In2Ag3Au3Sb2 (space group P21/m), 2 + 2 superlattice | DFT-PBEsol (remark: doubtful: it relaxed to a cell whose proportions differ from the given one's by over 8%) | mean density of states in a window of roughly ±0.4 eV centred on E_F: 0.339 states/eV per atom
ScCoC2 (space group Amm2) | TASK | mean density of states in a window of roughly ±0.4 eV centred on E_F: 0.376 states/eV per atom
TaNi2Al (space group Fm-3m) | PBEsol+SOC | mean density of states in a window of roughly ±0.4 eV centred on E_F: 0.625 states/eV per atom
CuHfPd2 (space group P4/mmm) | TM | mean density of states in a window of roughly ±0.4 eV centred on E_F: 0.824 states/eV per atom
AlCdGaTi (space group Pmmm), (1,1) superlattice | mBEEF | mean density of states in a window of roughly ±0.4 eV centred on E_F: 0.364 states/eV per atom
Ti4GeBCP (space group P3m1), 1 + 1 superlattice | DFT (LDA) | mean density of states in a window of roughly ±0.4 eV centred on E_F: 0.496 states/eV per atom
Ti2AgAu (space group P2/m), 2 + 2 superlattice | HISS | mean density of states in a window of roughly ±0.4 eV centred on E_F: 0.489 states/eV per atom | spin polarisation in the vicinity of the Fermi level: -4.08 % | largest on-site spin moment: 1.411 Bohr magnetons
Ru3Co2Cu (space group P3m1) | DFT-PBEsol | mean density of states in a window of roughly ±0.4 eV centred on E_F: 0.891 states/eV per atom | spin polarisation in the vicinity of the Fermi level: -24.20 % | largest on-site spin moment: 1.705 Bohr magnetons
CaCu2O3 (space group Pmmn) | LDA+U | mean density of states in a window of roughly ±0.4 eV centred on E_F: 0.277 states/eV per atom
CuNi (space group P-3m1), (2,2) superlattice | SOGGA | mean density of states in a window of roughly ±0.4 eV centred on E_F: 1.122 states/eV per atom | spin polarisation in the vicinity of the Fermi level: -37.13 % | largest on-site spin moment: 0.394 Bohr magnetons
AgInTe2 (space group Pmn21) | DFT-PBEsol | mean density of states in a window of roughly ±0.4 eV centred on E_F: 0.121 states/eV per atom
B2 PdSc | OFR2 | mean density of states in a window of roughly ±0.4 eV centred on E_F: 0.667 states/eV per atom